First-principles data

Calculations on Ba3ZrTi2O9 [Amm2] with HSE06 yield a calculated minimum direct band gap of 4.057 eV.